PBEsol gives Hf3MoW2N6 in P3 (remark: doubtful: it includes the strain energy of another functional's geometry) a mixing energy relative to HfWN2 and HfMoN2 in the P-6 structure of 1.592 meV per atom.